Pd$_{12}$MnZr$_{3}$ [P4/mmm]
functional: r2SCAN
incompressibility: 177 GPa

Pt$_{7}$MgSi$_{2}$ [I4/mmm]
functional: r2SCAN
incompressibility: 215 GPa

Ir$_{3}$Sc$_{3}$Ge$_{2}$Si [P$\bar{6}$2m]
functional: r2SCAN
incompressibility: 180 GPa

Zn$_{7}$Cu$_{4}$La$_{3}$ [C2/m]
functional: r2SCAN
incompressibility: 78 GPa

Mn$_{3}$NbP$_{4}$O$_{16}$ [P1]
functional: r²SCAN+U
incompressibility: 44 GPa

RhMgF$_{6}$ [P312]
functional: r2SCAN
incompressibility: 71 GPa

CaEr2S4 [Pnma]
functional: r2SCAN
incompressibility: 70 GPa

Zn$_{5}$ScCa$_{4}$ [P4/mmm]
functional: r2SCAN
incompressibility: 43 GPa

V5Mn4Ir [P4/mmm]
functional: r2SCAN
incompressibility: 113 GPa

Ca4NTe2 [I4/mmm]
functional: r²SCAN+rVV10
incompressibility: 48 GPa

Ga$_{2}$CuNi$_{9}$ [P4/mmm]
functional: r2SCAN
incompressibility: 203 GPa

CuBaGe [P2$_{1}$3]
functional: r2SCAN
incompressibility: 52 GPa